Simulation summary

| crystal | space group | method | V/N [Å³/atom] |
|---|---|---|---|
| BrIPd | P2₁/c | HSE06+D3 | 28.2 |